Calculated properties

r2SCAN predicts that NaCaYF6 in P312, No. 149 has a shear modulus of 25 GPa and a Young's modulus of 65 GPa.